## La2Co3 in Cmce, +2.4% uniaxial strain along [001]
LDA results
theoretical band gap E<sub>g</sub>: 0.00 eV

## ReSSe in R3m
PBE+D3(BJ) results
V/N: 17.9 Å³ per atom

## S<sub>6</sub>SnSrTi<sub>2</sub> in P4/mmm, at 6 GPa
GGA-PBE results
electronic density of states near the Fermi level (within about 0.2 eV): 0.271 states/eV per atom

## germanium monoxide, two-dimensional crystal
LDA results
IP: 5.78 eV

## C<sub>2</sub>Cr<sub>4</sub>GaTl in P-6m2
PET-OMat-S (machine-learned potential) results
Voigt–Reuss–Hill shear modulus: 81.80 GPa
Hill Young's modulus E<sub>H</sub>: 202.8 GPa
C11: 231.1 GPa
C12: 72.64 GPa
C13: 78.31 GPa
C33: 248.8 GPa

## O<sub>5</sub>VW in Amm2
r²SCAN results
E<sub>form</sub>: -2.34 eV atom⁻¹

## BrMn<sub>2</sub>P in Cm
PET-OMat-S (machine-learned potential) results
remark: doubtful: it relaxed to a cell whose proportions differ from the given one's by over 8%
V/N: 17.9 Å³ per atom

## GeSi3O8 in Cmmm, +0.8% biaxial strain in the (001) plane
HSE06@PBE results
theoretical smallest direct gap: 5.822 eV

## NaO<sub>10</sub>V<sub>4</sub> in C2/m
PBE+U results
max. atomic spin moment m<sub>s</sub>: 0.490 Bohr magnetons

## GePd<sub>4</sub>Si in P-6m2
GGA-PBEsol results
V/N: 14.3 Å³ per atom

## Sn2S3Se, sheet, +2% biaxial strain in its plane
GGA-PBEsol results
strain energy per atom: 8.064 meV per atom
average in-plane stress σ<sub>2D</sub> (+ tensile, − compressive): 1.614 N/m

## α-NaAlO2 in R-3m, +1% uniaxial strain along [1-100]
GGA-PBEsol results
average electron effective mass: 0.39 m₀

## BaCdSbF in P4/nmm, on the lattice of BaCdAsF
LDA results
theoretical band gap E<sub>g</sub>: 0.23 eV

## Hf<sub>3</sub>S<sub>4</sub>Se<sub>2</sub> in P-3m1, +2.25% shear strain between [0001] and [1-100]
PBE+D3(BJ) results
strain energy per atom: 0.491 meV per atom
shear stress τ: 0.320 GPa

## Al3Sb2As in P3m1
SevenNet-0 (machine-learned potential) results
bulk modulus B<sub>0</sub>: 53 GPa

## Nb<sub>2</sub>O<sub>8</sub>TiV in Cm, -1.6% biaxial strain in the (001) plane
GGA-PBEsol results
d<sub>max</sub> from V to its first coordination shell: 2.215 Å
lattice strain perpendicular to the (001) planes: 1.247 %